compound; space group; system; method; remark; ⁶⁷Zn isotropic hyperfine interaction A_iso [MHz]; ⁶⁷Zn anisotropic hyperfine constant b (A∥ = a + 2b) [MHz]
ZnO; -; N_i, charge 0, spin 1/2, about Cs symmetry, nucleus: Zn with 1 N at 1.93 Å and 3 O at 1.96 to 1.97 Å, 1.93 Å from the atom with the most spin; DFT-HSE06; the isotropic part lacks core polarization; -26.1; -1.16
wurtzite AlN; P63mc; Be on Al's site next to Zn on Al's site, charge +1, spin 3/2, about Cs symmetry, nucleus: Zn with 4 N at 1.91 to 2.17 Å, part of the defect, 5.13 Å from the atom with the most spin; r2SCAN on HSE06 geometries; "a lower, rearranged state exists; a state with opposed spins is lower; the ground state is unsure; the isotropic part lacks core polarization"; -36.6; -1.26
alpha-Al2O3; R-3c; Si on Al's site next to Zn on Al's site, charge +1, spin 1/2, about C1 symmetry, nucleus: Zn with 6 O at 1.92 to 2.24 Å, part of the defect, 2.07 Å from the atom with the most spin; DD-PBE0 on HSE06 geometries; the isotropic part lacks core polarization; -86.9; -19.9